Computed values

Within rev-vdW-DF2, the H-transfer step from adsorbed CH$_{2}$ to the Ir(100) surface, CH$_{2}$* → CH* + H* is found to have a C–H distance in the transition state, breaking bond of 1.45 Å, a ν$_{imag}$ of the transition state (magnitude, slab frozen) of 574 1/cm, a total net Bader charge of the adsorbed species in the TS geometry of -0.34 e and a ΔE$_{ZPE}$‡ for the forward reaction of -0.17 eV.
Within rev-vdW-DF2, H transfer from adsorbed CH$_{3}$CH(CH$_{3}$)NC(CH$_{2}$)NCH(CH$_{2}$)CH$_{2}$ to the Ni/Si-terminated NiSi(010) surface (unit cell with b < a < c) to give CH$_{3}$C(CH$_{3}$)NC(CH$_{2}$)NCH(CH$_{2}$)CH$_{2}$* and H* is found to have a C–H distance in the transition state, breaking bond of 2.38 Å, a ν$_{imag}$ of the transition state (magnitude, slab frozen) of 98 1/cm, a total net Bader charge of the adsorbed species in the TS geometry of -2.02 e and a ΔE$_{ZPE}$‡ for the forward reaction of -0.17 eV.
Within rev-vdW-DF2, the reaction (CH3)2NNH2* → CH3N(CH2)NH2* + H* on Ru(0001) precovered with 2.0 CH2CHCHCH2 per nm² (1.02 nm² cell) is found to have a C–H distance in the transition state, breaking bond of 1.44 Å, a ν$_{imag}$ of the transition state (magnitude, slab frozen) of 959 1/cm, a total net Bader charge of the adsorbed species in the TS geometry of -0.05 e and a ΔE$_{ZPE}$‡ for the forward reaction of -0.16 eV.
Within rev-vdW-DF2, cyclo[CCH(O)CH$_{2}$CH$_{2}$CHCHCH$_{2}$CH$_{2}$]* + O* → cyclo[CCH(O)CH$_{2}$CH$_{2}$CCHCH$_{2}$CH$_{2}$]* + OH* on Rh(100) is found to have a C–H distance in the transition state, breaking bond of 1.40 Å, a r(H···O) of the newly forming bond in the transition structure of 1.33 Å, a ν$_{imag}$ of the transition state (magnitude, slab frozen) of 1544 1/cm, a total net Bader charge of the adsorbed species in the TS geometry of -1.35 e and a ΔE$_{ZPE}$‡ for the forward reaction of -0.15 eV.
the reaction Mo(acac)3* → Mo(CH3C(O)CC(CH3)O)(acac)2* + H* on Mo(110) precovered with 6.8 NH per nm² (1.75 nm² cell, acac: acetylacetonate) was studied in rev-vdW-DF2, where its C–H distance in the transition state, breaking bond equals 1.28 Å, its ν$_{imag}$ of the transition state (magnitude, slab frozen) equals 106 1/cm, its total net Bader charge of the adsorbed species in the TS geometry equals -2.86 e and its ΔE$_{ZPE}$‡ for the forward reaction equals -0.12 eV.
the H-transfer step from adsorbed CH$_{2}$CH(CH$_{2}$)O to the Pt(111) surface, CH$_{2}$CH(CH$_{2}$)O* → CH$_{2}$CH(CH)O* + H* was studied in rev-vdW-DF2, where its C–H distance in the transition state, breaking bond equals 1.62 Å, its ν$_{imag}$ of the transition state (magnitude, slab frozen) equals 793 1/cm, its total net Bader charge of the adsorbed species in the TS geometry equals -0.33 e and its ΔE$_{ZPE}$‡ for the forward reaction equals -0.15 eV.
adsorbed CH$_{3}$CHNCH$_{3}$ → adsorbed CH$_{3}$CNCH$_{3}$ + adsorbed H on η2-CuAl(001) with Al/Cu termination, lattice axes labelled so that b < c < a was studied in rev-vdW-DF2, where its C–H distance in the transition state, breaking bond equals 1.58 Å, its ν$_{imag}$ of the transition state (magnitude, slab frozen) equals 701 1/cm, its total net Bader charge of the adsorbed species in the TS geometry equals -1.51 e and its ΔE$_{ZPE}$‡ for the forward reaction equals -0.16 eV.
the reaction Ni(CH2CHCH2)(Cp)* → Ni(cyclo[CCHCHCHCH])(CH2CHCH2)* + H* on Al/Ni-terminated NiAl(110) precovered with 2.1 CH3CH(CH2)CH3 per nm² (0.94 nm² cell) was studied in rev-vdW-DF2, where its C–H distance in the transition state, breaking bond equals 1.61 Å, its ν$_{imag}$ of the transition state (magnitude, slab frozen) equals 955 1/cm, its total net Bader charge of the adsorbed species in the TS geometry equals -0.30 e and its ΔE$_{ZPE}$‡ for the forward reaction equals -0.19 eV.
Within rev-vdW-DF2, the reaction Co(iPr-amd)2* → Co(CH3CH(CH3)NC(CH3)NC(CH3)CH3)(iPr-amd)* + H* on Co/Si-terminated CoSi(100) precovered with 0.6 iPr-amd per nm² (1.56 nm² cell, iPr-amd: N,N'-diisopropylacetamidinate) (remark: DFT didn't follow the whole path) is found to have a C–H distance in the transition state, breaking bond of 1.69 Å, a ν$_{imag}$ of the transition state (magnitude, slab frozen) of 811 1/cm, a total net Bader charge of the adsorbed species in the TS geometry of -0.88 e and a ΔE$_{ZPE}$‡ for the forward reaction of -0.19 eV.